DFT results

hexagonal SrCu<sub>2</sub>Ag<sub>3</sub> (space group P6/mmm, hexagonal) by r²SCAN → electrons per atom (filled shells, Cu 3d) 9.9, band centre from the Fermi level (filled shells, Cu 3d) -2.67 eV, electrons per atom (filled shells, Ag 4d) 9.9, band centre from the Fermi level (filled shells, Ag 4d) -5.16 eV
triclinic C<sub>22</sub>H<sub>13</sub>ClN<sub>2</sub> (space group P-1, triclinic) by r2SCAN+rVV10 → electrons per atom (filled shells, C 2p) 2.8, band centre from the valence band top (filled shells, C 2p) -4.80 eV, electrons per atom (filled shells, H 1s) 0.7, band centre from the valence band top (filled shells, H 1s) -5.81 eV, electrons per atom (filled shells, N 2p) 3.5, band centre from the valence band top (filled shells, N 2p) -3.76 eV
orthorhombic SrCrN<sub>3</sub> (space group Cmcm, orthorhombic) by r²SCAN → electrons per atom (filled shells, Cr 3d) 4.5, band centre from the Fermi level (filled shells, Cr 3d) -3.48 eV, electrons per atom (filled shells, N 2p) 3.8, band centre from the Fermi level (filled shells, N 2p) -5.14 eV
tetragonal La<sub>2</sub>AgAl (space group P4/mmm, tetragonal) by r²SCAN → electrons per atom (filled shells, La 5d) 2.3, band centre from the Fermi level (filled shells, La 5d) -1.69 eV, electrons per atom (filled shells, La 4f) 0.1, band centre from the Fermi level (filled shells, La 4f) -1.20 eV, electrons per atom (filled shells, Ag 4d) 9.7, band centre from the Fermi level (filled shells, Ag 4d) -4.97 eV
SnN2F4 (space group P-1) by r2SCAN+rVV10 → electrons per atom (filled shells, Sn 5s) 0.6, band centre from the valence band top (filled shells, Sn 5s) -5.85 eV, electrons per atom (filled shells, Sn 5p) 0.7, band centre from the valence band top (filled shells, Sn 5p) -3.56 eV, electrons per atom (filled shells, N 2p) 3.0, band centre from the valence band top (filled shells, N 2p) -1.63 eV
monoclinic Ag<sub>2</sub>ZnGa<sub>5</sub> (space group C2/m, monoclinic) by r²SCAN → electrons per atom (filled shells, Ga 4p) 2.2, band centre from the Fermi level (filled shells, Ga 4p) -4.08 eV
InSn2 (space group C2/m) by r²SCAN → electrons per atom (filled shells, In 5s) 1.4, band centre from the Fermi level (filled shells, In 5s) -4.48 eV, electrons per atom (filled shells, In 5p) 1.7, band centre from the Fermi level (filled shells, In 5p) -3.97 eV, electrons per atom (filled shells, Sn 5s) 1.7, band centre from the Fermi level (filled shells, Sn 5s) -6.53 eV
monoclinic NaSb(PO<sub>4</sub>)<sub>2</sub> (space group C2/m, monoclinic) by r²SCAN → electrons per atom (filled shells, Sb 5s) 0.7, band centre from the valence band top (filled shells, Sb 5s) -10.44 eV, electrons per atom (filled shells, Sb 5p) 1.1, band centre from the valence band top (filled shells, Sb 5p) -7.19 eV, electrons per atom (filled shells, P 3p) 1.1, band centre from the valence band top (filled shells, P 3p) -5.42 eV
rhombohedral CaAg<sub>2</sub>Au<sub>4</sub>Sn (space group R-3m, rhombohedral) by r²SCAN → electrons per atom (filled shells, Ag 4d) 9.9, band centre from the Fermi level (filled shells, Ag 4d) -4.69 eV, electrons per atom (filled shells, Au 5d) 9.8, band centre from the Fermi level (filled shells, Au 5d) -4.60 eV, electrons per atom (filled shells, Sn 5s) 1.7, band centre from the Fermi level (filled shells, Sn 5s) -7.30 eV
CrV2S4 (space group C2/m) by r²SCAN → electrons per atom (filled shells, Cr 3d) 4.8, band centre from the Fermi level (filled shells, Cr 3d) -3.26 eV, electrons per atom (filled shells, V 3d) 3.8, band centre from the Fermi level (filled shells, V 3d) -2.23 eV, electrons per atom (filled shells, S 3p) 4.7, band centre from the Fermi level (filled shells, S 3p) -4.24 eV
tetragonal Ca<sub>2</sub>La<sub>4</sub>Sb<sub>3</sub>N<sub>2</sub> (space group I4/mmm, tetragonal) by r2SCAN+rVV10 → electrons per atom (filled shells, Sb 5p) 4.1, band centre from the Fermi level (filled shells, Sb 5p) -2.18 eV, electrons per atom (filled shells, N 2p) 4.1, band centre from the Fermi level (filled shells, N 2p) -2.66 eV
monoclinic Sr<sub>8</sub>Mn<sub>2</sub>FeN<sub>8</sub> (space group C2/m, monoclinic) by r²SCAN → electrons per atom (filled shells, Mn 3d) 5.3, band centre from the Fermi level (filled shells, Mn 3d) -3.10 eV, electrons per atom (filled shells, Fe 3d) 6.4, band centre from the Fermi level (filled shells, Fe 3d) -2.66 eV, electrons per atom (filled shells, N 2p) 4.5, band centre from the Fermi level (filled shells, N 2p) -3.11 eV
triclinic C<sub>14</sub>H<sub>15</sub>Cl<sub>2</sub>N<sub>3</sub>Zn (space group P-1, triclinic) by r2SCAN+rVV10 → electrons per atom (filled shells, N 2p) 3.3, band centre from the valence band top (filled shells, N 2p) -5.32 eV, electrons per atom (filled shells, H 1s) 0.7, band centre from the valence band top (filled shells, H 1s) -6.23 eV, electrons per atom (filled shells, Zn 3d) 10, band centre from the valence band top (filled shells, Zn 3d) -6.06 eV
Na2NiV2O4F6·2H2O (space group P21/c) by r2SCAN+U → electrons per atom (filled shells, H 1s) 0.3, band centre from the valence band top (filled shells, H 1s) -7.22 eV, electrons per atom (filled shells, F 2p) 5.6, band centre from the valence band top (filled shells, F 2p) -3.46 eV
orthorhombic Y<sub>3</sub>InS (space group Pnma, orthorhombic) by r2SCAN+rVV10 → electrons per atom (filled shells, S 3p) 4.5, band centre from the Fermi level (filled shells, S 3p) -5.24 eV
Rb2TlMo3F12 (space group C2/m) by r2SCAN+U → electrons per atom (filled shells, Rb 4p) 6.0, band centre from the valence band top (filled shells, Rb 4p) -9.71 eV, electrons per atom (filled shells, Tl 6s) 1.9, band centre from the valence band top (filled shells, Tl 6s) -3.08 eV, electrons per atom (filled shells, Tl 6p) 0.4, band centre from the valence band top (filled shells, Tl 6p) -4.38 eV
orthorhombic Sr<sub>3</sub>PtAg (space group Cmmm, orthorhombic) by r²SCAN → electrons per atom (filled shells, Pt 5d) 9.6, band centre from the Fermi level (filled shells, Pt 5d) -2.84 eV, electrons per atom (filled shells, Ag 4d) 9.9, band centre from the Fermi level (filled shells, Ag 4d) -4.65 eV
monoclinic PdCu<sub>2</sub>Ga<sub>8</sub> (space group C2/m, monoclinic) by r²SCAN → electrons per atom (filled shells, Ga 4p) 2.0, band centre from the Fermi level (filled shells, Ga 4p) -4.18 eV
tetragonal Ag<sub>2</sub>VF<sub>6</sub> (space group P4<sub>2</sub>/mnm, tetragonal) by r2SCAN+U → electrons per atom (filled shells, Ag 4d) 9.9, band centre from the valence band top (filled shells, Ag 4d) -1.00 eV, electrons per atom (filled shells, V 3d) 2.7, band centre from the valence band top (filled shells, V 3d) -4.17 eV, electrons per atom (filled shells, F 2p) 5.6, band centre from the valence band top (filled shells, F 2p) -4.54 eV
cubic K<sub>6</sub>Na<sub>15</sub>Tl<sub>18</sub>H (space group Pm-3, cubic) by r²SCAN → electrons per atom (filled shells, H 1s) 0.8, band centre from the valence band top (filled shells, H 1s) -4.82 eV
VPd4Pt3 (space group Immm) by r²SCAN → electrons per atom (filled shells, V 3d) 3.7, band centre from the Fermi level (filled shells, V 3d) -2.36 eV, electrons per atom (filled shells, Pd 4d) 9.3, band centre from the Fermi level (filled shells, Pd 4d) -2.81 eV, electrons per atom (filled shells, Pt 5d) 8.9, band centre from the Fermi level (filled shells, Pt 5d) -3.57 eV
triclinic Zr<sub>4</sub>Ni (space group P-1, triclinic) by r²SCAN → electrons per atom (filled shells, Zr 4d) 3.1, band centre from the Fermi level (filled shells, Zr 4d) -1.52 eV, electrons per atom (filled shells, Ni 3d) 8.8, band centre from the Fermi level (filled shells, Ni 3d) -2.33 eV
hexagonal Sc<sub>6</sub>FeGe<sub>2</sub> (space group P-62m, hexagonal) by r²SCAN → electrons per atom (filled shells, Ge 4p) 3.5, band centre from the Fermi level (filled shells, Ge 4p) -2.30 eV
RhTeCl (space group C2/m) by r2SCAN+rVV10 → electrons per atom (filled shells, Rh 4d) 8.2, band centre from the valence band top (filled shells, Rh 4d) -2.20 eV, electrons per atom (filled shells, Te 5s) 1.8, band centre from the valence band top (filled shells, Te 5s) -11.46 eV, electrons per atom (filled shells, Te 5p) 3.8, band centre from the valence band top (filled shells, Te 5p) -3.24 eV